First-principles data

Crystal	System	Functional	Height gained by the aluminum atom after 55.05 fs [Å]	Height gained by the aluminum atom after 66.6 fs [Å]	Height gained by the aluminum atom after 83.52 fs [Å]	Height gained by the aluminum atom after 104.52 fs [Å]
O/Al(111) at a coverage of 10.9 atoms/nm²	recoil ejection of Al from the surface, outward kick perpendicular to the surface on the Al atom (9 Al-Al plus 3 Al-O surface bonds, 0.68 Å below the top atom), 0.83 nm² supercell at 0 K, one trajectory after 9.519 eV recoil	r2SCAN molecular dynamics	3.57	4.01	4.53	5.07